First-principles data

## lenaite (AgFeS2)
DFT (PBEsol) results
highest spin moment of any atom: 2.817 Bohr magnetons

## La2ZnVO6 (No. 148)
hybrid DFT (HSE06) results
highest spin moment of any atom: 0.835 Bohr magnetons

## Cs2MoOBr5 (No. 107), (100) surface plane, film thickness 7.5 Å
DFT (r2SCAN) results
highest spin moment of any atom: 0.474 Bohr magnetons

## tetragonal ADA (H6AsNO4), S_N defect, 1 out of 4
DFT (r2SCAN) results
remark: doubtful: the cell's symmetry or starting geometry may have kept it from a lower structure
highest spin moment of any atom: 0.163 Bohr magnetons

## Ba3CaFe2O9 (No. 164)
SCAN+rVV10 results
highest spin moment of any atom: 2.364 Bohr magnetons

## CuI2O6 (No. 11)
r²SCAN+D3(BJ) results
highest spin moment of any atom: 0.701 Bohr magnetons

## La3MnAlS7 (No. 173)
TASK results
remark: not the ground state
highest spin moment of any atom: 4.488 Bohr magnetons

## quadruple perovskite CaCu3Mn4O12 (No. 204)
DFT (r2SCAN) results
highest spin moment of any atom: 2.711 Bohr magnetons

## NiO (No. 166)
AM05 results
highest spin moment of any atom: 1.220 Bohr magnetons
measured: ordered moment = 1.8 μB (NaCl type, rhombohedrally distorted, for Ni)

## Rb2MnHgCl6 (Fm-3m), (100) surface, 14.4 Å film
DFT (PBEsol) results
remark: not the ground state
highest spin moment of any atom: 4.294 Bohr magnetons

## Cr2AgS4 (No. 141), neutral He_i defect, cell size N_atoms = 28
DFT (r2SCAN) results
remark: doubtful: the cell's symmetry or starting geometry may have kept it from a lower structure
highest spin moment of any atom: 2.900 Bohr magnetons

## ErAl3B4O12 (No. 155)
RS-DDH results
highest spin moment of any atom: 2.980 Bohr magnetons

## TiVO4 (No. 11), (010) surface plane, film thickness 7.3 Å
HISS results
highest spin moment of any atom: 1.546 Bohr magnetons

## CsK2ScP2O8 (P-3m1), Ca substituting for K, 1 in 4
r²SCAN+D3(BJ)-ATM results
highest spin moment of any atom: 0.428 Bohr magnetons

## K2CuVS4 (No. 70), (100) surface plane, film thickness 5.3 Å
HSEsol results
highest spin moment of any atom: 1.816 Bohr magnetons

## Ag2RuBr6 (R-3), sheet, 2 layers
HISS results
highest spin moment of any atom: 1.796 Bohr magnetons

## CsCrSe2 (No. 166), (11-20) surface plane, film thickness 3.9 Å
DFT (r2SCAN) results
highest spin moment of any atom: 3.111 Bohr magnetons

## K16Au4TeCl11 (No. 139)
BEEF-vdW results
highest spin moment of any atom: 0.405 Bohr magnetons

## CeRuAsO (No. 129)
HSEsol results
highest spin moment of any atom: 0.884 Bohr magnetons

## SrSnO3 (R-3c), Ag substituting for Sr, 25% Ag
DFT (PBEsol) results
remark: doubtful: the cells may differ in a second way, such as a distortion that only some of them made, so their differences needn't come from the stated change
highest spin moment of any atom: 0.349 Bohr magnetons

## ordered Cd0.2Hg0.8Te (No. 82), Sb_Te defect (next to 4 Hg), 1 out of 15
HSE12 results
highest spin moment of any atom: 0.234 Bohr magnetons

## cubic perovskite BaNbO3, Mo_Nb defect, 1 out of 8
HISS results
highest spin moment of any atom: 1.807 Bohr magnetons

## Ti2FeCoSb2 (R3m), (11-20) surface, 4.1 Å film
DFT (r2SCAN) results
remark: doubtful
highest spin moment of any atom: 2.385 Bohr magnetons

## KPrTe2 (No. 166)
HSEsol results
highest spin moment of any atom: 2.057 Bohr magnetons